DFT results

compound & space group & case & theory & remark & result \\
\hline
Si–N bond rupture upon H$_2$SO$_4$ attack on the silicon nitride model compound Si(NHSiH$_3$)$_2$F-NHSiH$_3$ in aqueous media & - & 3 further explicit waters, etchant at 1 mol/L, its parts already together, a second alternative to the lowest path found, associative path & PBE0-D3(BJ)/SMD//B3LYP-D4 & this method missed its lab check; rough, as a constrained structure stands in for a saddle; ωB97M-V's Si-N barriers are far below those from measured etch rates & Gibbs free energy barrier at 25 °C (largest rise from the reactants or any preceding minimum) 37.3 kJ/mol \\
ZrO$_2$ in the polar orthorhombic Pca2_1 structure with Y replacing 12.5% and Ti replacing 6.25% of the cations, charge-balanced by vacancies on 3.12% of the O sites & - & cell relaxed to zero stress, single Zr$_{26}$Y$_4$Ti$_2$O$_{62}$ SQS, all units switched together through Pbcm, oxygen penetrating the cation planes & DFT (r2SCAN) & the same calculation in r2SCAN+rVV10 missed its lab check; the polar phase is strongly distorted; real films switch at far lower fields & theoretical intrinsic coercivity from the steepest slope of the polarization-reversal path, forward 15.3 MV/cm; backward intrinsic coercive field (maximum-slope estimate from the switching path) 20.6 MV/cm \\
amorphous InGaZnO$_4$ generated with a cooling rate of 3 K/ps & - & O atom (neighbours Ga at 1.90 Å (which has 3 O), Zn at 1.97 Å (4 O), In at 2.14 Å (5 O); 1.94 Å from the defect) at an O vacancy holding one H (charge -1; as H on metal; the missing O was bonded to 3 Ga; nearest metals Ga at 1.9 Å, Ga at 2.4 Å, Ga at 2.5 Å, Ga at 2.7 Å and Zn at 3.4 Å) & HSE06 ΔSCF on r2SCAN geometries & not checked against measurements; a learned potential made the glass; it may ionize in a larger cell; metals trap two of the electrons, and in HSE06 such forms are almost never as stable as charge +1; without the cell's charged background, about 0.2 eV higher per unit of positive charge & oxygen 1s core-level binding energy minus its mean value in the film without defects -0.85 eV \\
Ir(111) (clean surface) & - & surface Ir atom (bonded to 9 Ir, and to Cl of the adsorbate; 0.1 Å above the adsorbate-free surface's top heavy atom; one of 3 alike) beside intact adsorbed SiCl4, at a coverage of 0.98/nm² & RPBE ΔSCF on r2SCAN+rVV10 geometries & its lab check passed, but had no case like this; at best metastable, as a reacted form is lower & Ir 4f7/2 XPS peak position on a Fermi-referenced binding-energy scale calibrated with one measured line 60.61 eV; Ir 4f7/2 core-level shift with respect to the substrate line -0.20 eV \\
OH- and NH-terminated β-Si$_3$N$_4$(0001) (6.0 OH/nm², 6.0 NH/nm²) & - & reaction OH* + BuSH → SBu* + H2O (BuSH = butanethiol), at a gas pressure of 10 Pa, in a 1.50 nm² simulation cell & transition-state theory on r2SCAN+rVV10 & this method missed its lab check on sticking probabilities; the slab has a lower form & log10 of the net turnover frequency in s⁻¹ at 150 °C, neglecting competing reactions -23.8; log10 of the net turnover frequency in s⁻¹ at 250 °C, neglecting competing reactions -19.6; log10 of the net turnover frequency in s⁻¹ at 350 °C, neglecting competing reactions -16.7; log10 of the net turnover frequency in s⁻¹ at 450 °C, neglecting competing reactions -14.6 \\
AlN (wurtzite), Zn content 16.7% and Ti content 16.7% of cation sites & - & film orientation (0001), +1% biaxial strain, single quasi-random Al$_{32}$Zn$_8$Ti$_8$N$_{48}$ supercell, mono-domain & DFT (r2SCAN) & the same calculation in r2SCAN+rVV10 missed its lab check & piezoelectric modulus d$_{33}$,f of a laterally clamped film along the surface normal 6.72 pm/V \\
clean TiN(100) & - & MoF6 adsorbed on a full inhibitor layer of bis(dimethylamino)dimethylsilane (bound by SiMe2(NMe2)2 → SiC4H12N* + C2H6N*; 1.1 per nm²), cell footprint 1.78 nm² & transition-state theory on r2SCAN+rVV10 & not checked against measurements; its electronic state is in doubt; with estimated vibrations & molecular desorption activation energy from the local Arrhenius slope at 400 °C 5.45 eV; log10(A$_{des}$ / s⁻¹) for molecular desorption at 400 °C 17.8; log10(k$_{des}$/s⁻¹) for molecular desorption at 250 °C -34.8; log10(k$_{des}$/s⁻¹) for molecular desorption at 400 °C -23.0; log10(k$_{des}$/s⁻¹) for molecular desorption at 550 °C -15.6 \\
the reaction BH2OC(CF3)(CHC(CF3)(O))* → BHOC(CF3)(CHC(CF3)(O))* + H* on Ru(0001) & - & - & rev-vdW-DF2 & DFT didn't follow the whole path & length of the breaking B-H bond in the transition state 1.47 Å; rigid-slab imaginary frequency at the first-order saddle point, given as a positive number 33 cm⁻¹; net adsorbate charge at the transition state from Bader analysis -1.16 e; ZPE difference between transition state and initial state -0.03 eV \\
freestanding (101)-oriented ZrO$_2$ thin film 8 cation layers thick, cut from the ferroelectric orthorhombic Pca2_1 phase & - & polar c axis, coverage of 5 H$_2$O per 37 Å² on each face & one-shot HSE06 on r2SCAN+rVV10 orbitals and geometries & not checked against measurements & bulk energy difference ΔE, parent phase minus monoclinic (P21/c) phase 62.4 meV per cation \\
W(110)/a-HfO$_2$/W(110) (+6.2 O/nm²) & - & O atom (bonded to 4 Hf at 2.09 to 2.26 Å; 3.6 Å into the amorphous HfO2 from the electrode's outer plane) in a stack & LAK ΔSCF on r2SCAN geometries & atoms' shifts narrowly missed their lab check; one small model of the interface; the stack has a lower, rebuilt form; the oxide's binding energies are probably too high & Fermi-level-referenced O 1s binding energy (calibrated with one measured line) 531.11 eV \\
initially bare W(110), then modified (added H: 4.7 per nm²) & - & recoil ejection of H from the surface, kick along the outward normal to the H atom, which has 3 H-W bonds to the surface and is outermost, 0.85 nm² cell at 0 K, one trajectory after a recoil of 3.329 eV & r2SCAN molecular dynamics & - & H rise (t = 2.19 fs) 0.54 Å; H rise (t = 4.75 fs) 1.06 Å; H rise (t = 8.2 fs) 1.58 Å; H rise (t = 13.24 fs) 2.08 Å; H rise (t = 20.04 fs) 2.54 Å \\
In$_3$AlAs$_4$ & P$\bar{4}$3m & substitutional germanium on the indium site ($\mathrm{Ge_{In}}$), chemically ordered alloy, elemental reservoirs (Δμ$_i$ = 0 for all species) & hybrid DFT (HSE06) & not checked against measurements & formation energy (E$_F$ = E$_g$/2) 0.66 eV; lowest-formation-energy charge state at midgap 1 e; defect formation energy at the valence band maximum (q = +1) 0.14 eV \\
gaseous SI & - & name: sulfur monoiodide & ωB97M-V//ωB97X-D3(BJ) & - & S 3p character of the orbital vacated on vertical ionization 68 %; I 5p character of the orbital vacated on vertical ionization 32 %; rms radius of the hole orbital for vertical ionization 1.8 Å \\
Al on Zr's site in a stack of orthorhombic Hf0.5Zr0.5O2 between TiN(111) electrodes with 5.6 more O per nm² & - & 3.1 Å from the electrode's outer plane at interface 2, in the orthorhombic Hf0.5Zr0.5O2, at a site bonded to 6 O, 6.3×10¹³ per cm² & DFT (r2SCAN) & one site in one model & defect-induced gain in Bader electrons of the electrode -0.38; nearest-neighbour distance of the Al atom (Al–O) 1.78 Å; net atomic charge of Al from Bader analysis 2.57 e \\
Pca2₁ Hf$_{0.5}$Zr$_{0.5}$O$_2$ with 12.5% Er on cation sites, compensated by vacancies on 3.12% of O sites & - & fully relaxed Hf$_{14}$Zr$_{14}$Er$_4$O$_{62}$ supercell, one special quasi-random structure & DFT (PBEsol) & not checked against measurements & mean optical dielectric constant 5.15 \\
H-terminated Si(100)-(2×1) (one H per dimer atom) & - & band of the symmetric Mo-Cl stretch of Cl bonded to Mo (mixed with the motion of the slab's own bonds; one mode per cell) at the reacting site after the step Si-H* + MoCl5 → Si-MoCl4* + HCl, cell covering 1.2 square nanometres & r2SCAN+rVV10 & the product may have lower forms; less sure, as it couples to atoms that were held & fraction of the band's vibrational character from the assigned motion 51 % \\
gaseous Si2HCl5 & - & name: pentachlorodisilane & CCSD(T)//ωB97X-D3(BJ) & - & vertical IE 10.61 eV; IE_ad 9.76 eV; adiabatic electron affinity (AEA) 0.99 eV \\
gas-phase dissociative ionization e⁻ + HfCl(OEt) → HfCl⁺ + OEt + 2 e⁻ & - & - & B2GP-PLYP-D3(BJ)//ωB97X-D3(BJ) & not checked against measurements; the spin-orbit correction may lower a closed shell slightly too much; a structure keeps a stray imaginary mode & reaction threshold energy from thermochemistry at 0 K 12.49 eV \\
monoclinic hafnia & - & iridium in an interstitial position ($\mathrm{Ir_{i}}$), spin magnetic moments of 1 and 0 μB in charge states +2 and +1, respectively & DFT (r2SCAN) & such values missed their lab check & luminescence band width at 0 K for capture of an electron by the defect with charge +2 0.49 eV \\
amorphous In-Ga-Zn oxide (In:Ga:Zn = 2:1:1) & - & O atom (bonded to 2 In and 2 Zn; to 3 In and 1 Zn without the defect; 3.01 Å from the defect) at an O vacancy holding two H (charge 0; as two H on metals; the missing O was bonded to 3 In and 1 Zn; nearest metals In at 2.0 Å, In at 2.2 Å, In at 2.3 Å, Zn at 3.1 Å and Ga at 3.6 Å) & HSE06 on r2SCAN geometries & such values missed their lab check; a learned potential made the glass & ¹⁷O quadrupole coupling constant (C_Q) -2.75 MHz \\
gaseous SO & - & name: sulfur monoxide & ωB97M-V without VV10//ωB97X-D3(BJ) & not checked against measurements & orientationally averaged static electronic polarizability 3.48 Å^3 \\
polar Pca2_1 ZrO$_2$(111) slab between the Mo faces of two MoN(0001) electrodes shorted together & - & 6 cation planes thick, NiAs-type MoN strained to fit the film, abrupt single-domain model, polarization counted from cubic fluorite, at the interface that the polarization points away from & r2SCAN+rVV10 & not checked against measurements; the film became distorted at an interface & interlayer spacing between the last cation layer of the film and the first electrode layer 2.84 Å; rumpling of the electrode's first atomic plane 0.23 Å; net charge of the nearer electrode half by Bader partitioning, normalised to interface area 2.17 e/nm²; mean QTAIM charge of the outermost O atoms in the film -1.28 e; Δz$_{max}$ of the film's O beyond its outermost cations 1.21 Å \\
rutile-phase TiO$_2$ with 1 substitutional Ge on the Ti sublattice per 8-formula-unit supercell & - & (001) film biaxially strained by 0%, C2/m structure, indexed on the parent rutile cell with a ≤ b, single domain, clamped at constant strain, 0 K & DFT (PBEsol) & the same calculation in r2SCAN+rVV10 missed its lab check; undoped rutile TiO2 comes out much too soft & out-of-plane dielectric constant between fields of ±1 MV/cm 171; P(1 MV/cm) − P(0) along the film normal 15.06 μC/cm²; energy stored per unit volume at a through-thickness field of 1 MV/cm 6.91 J/cm³ \\
reaction Rh(Me-amd)* + O* → Rh(CH3NC(CH3)NCH2)* + OH* on Rh(111) & - & Me-amd: N,N'-dimethylacetamidinate & optB88-vdW//rev-vdW-DF2 & this method puts whole depositions too far uphill & energy of reaction with all species adsorbed separately 0.06 eV \\